Calculated properties

Y3ScSe4 (No. 65) by DFT (r2SCAN) -> optical dielectric constant (real part, 633 nm) -4.9, ε2 at 633 nm 2.2
PdBiSb (No. 129) by r2SCAN+rVV10 -> optical dielectric constant (real part, 633 nm) -8.7, ε2 at 633 nm 23
Ca3Pd2In9 (No. 71) by DFT (r2SCAN) -> optical dielectric constant (real part, 633 nm) -6.4, ε2 at 633 nm 22
Mg2Cu3Si (No. 194) by DFT (r2SCAN) -> optical dielectric constant (real part, 633 nm) 2.1, ε2 at 633 nm 26
ScAgZn4 (No. 191) by DFT (r2SCAN) -> optical dielectric constant (real part, 633 nm) -7.2, ε2 at 633 nm 14
Ta4CoZn (No. 124) by DFT (r2SCAN) -> optical dielectric constant (real part, 633 nm) 0.25, ε2 at 633 nm 27
ErAu3Al7 (No. 167) by DFT (r2SCAN) -> optical dielectric constant (real part, 633 nm) 9.0, ε2 at 633 nm 33
NbNiRhIr (No. 47) by DFT (r2SCAN) -> optical dielectric constant (real part, 633 nm) 13, ε2 at 633 nm 49
Sr2NiCuAl4 (No. 38) by DFT (r2SCAN) -> optical dielectric constant (real part, 633 nm) -0.09, ε2 at 633 nm 10
Sr3In4 (Immm) by DFT (r2SCAN) -> optical dielectric constant (real part, 633 nm) -4.1, ε2 at 633 nm 20
La2Pd3ZnGa4 (No. 115) by DFT (r2SCAN) -> optical dielectric constant (real part, 633 nm) -9.4, ε2 at 633 nm 16
Hf2Cu5Zn5 (No. 47) by DFT (r2SCAN) -> optical dielectric constant (real part, 633 nm) -9.7, ε2 at 633 nm 17
Sr2Au4In2Al (No. 139) by DFT (r2SCAN) -> optical dielectric constant (real part, 633 nm) -12, ε2 at 633 nm 11
Y4Ru3Ag (P4/mmm) by DFT (r2SCAN) -> optical dielectric constant (real part, 633 nm) -5.1, ε2 at 633 nm 15
La8NiRh2C (No. 10) by DFT (r2SCAN) -> optical dielectric constant (real part, 633 nm) -1.4, ε2 at 633 nm 16
CaAuIn (No. 187) by DFT (r2SCAN) -> optical dielectric constant (real part, 633 nm) -15, ε2 at 633 nm 13
YMg4Ga2 (No. 136) by DFT (r2SCAN) -> optical dielectric constant (real part, 633 nm) -7.8, ε2 at 633 nm 23
Y2MgTiN (No. 123) by DFT (r2SCAN) -> optical dielectric constant (real part, 633 nm) 4.0, ε2 at 633 nm 15
Zr2CuSb3 (No. 115) by DFT (r2SCAN) -> optical dielectric constant (real part, 633 nm) 2.0, ε2 at 633 nm 14
La2Zn5Ge3 (No. 72) by DFT (r2SCAN) -> optical dielectric constant (real part, 633 nm) 0.37, ε2 at 633 nm 25
LaPtSi (No. 198) by DFT (r2SCAN) -> optical dielectric constant (real part, 633 nm) 7.1, ε2 at 633 nm 27
Sc3Sn5 (No. 70) by DFT (r2SCAN) -> optical dielectric constant (real part, 633 nm) -1.1, ε2 at 633 nm 22
Ca2SnBi4 (I4/mmm) by r2SCAN+rVV10 -> optical dielectric constant (real part, 633 nm) -17, ε2 at 633 nm 11
Ti4SnGeN2 (P-6m2) by DFT (r2SCAN) -> optical dielectric constant (real part, 633 nm) 1.6, ε2 at 633 nm 19